Within PBEsol, tetragonal AlCs2F4H [P4/mmm] is found to have a Debye temperature from elastic constants of 241.9 K.